Simulation summary

La$_{3}$RhAl$_{3}$Sn$_{2}$ in P-62m, #189
functional: PET-MAD-S 1.6 (machine-learned potential)
lowest zone-center optical phonon frequency (negative if imaginary): 78.83 1/cm

ThSi2-type PuSi$_{2}$
functional: DFT-HSE06
remark: not the ground state
near-Fermi-level density of states (DOS, window half-width ≈ 0.2 eV): 0.557 states/eV per atom
DOS spin polarization near E$_{F}$: 18.74 %
maximum atom-resolved spin moment: 4.696 μB

FeNi in Pmma, #51
functional: MACE-MPA-0 (machine-learned potential)
formation energy: -0.03 eV per atom

W$_{2}$Mo$_{2}$SSe$_{7}$ in P3m1, #156
functional: DFT-PBEsol
hole effective mass m$_{h}$* harmonically averaged over directions: 1.137 m0